{"formula": "Mg on Ga's site with added H near the interface of Al2O3 on GaN(0001)", "case": "depth 6.2 Å in the GaN, Ga-polar (0001) face against Al2O3, interface 1", "xc": "HSE06 hybrid DFT", "remark": "one site in one model; not checked against measurements", "Eb (>0 bound) vs. interstitial H at 5.1 Å in GaN, EF = E_VBM(GaN) [eV]": 0.77, "ΔEb (positive if bound) with respect to H_i 5.1 Å deep in the GaN, EF at midgap(GaN) [eV]": 0.86, "binding energy of H (positive for bound) referenced to the H interstitial 5.1 Å deep in GaN, EF at the conduction-band minimum of GaN [eV]": 0.17}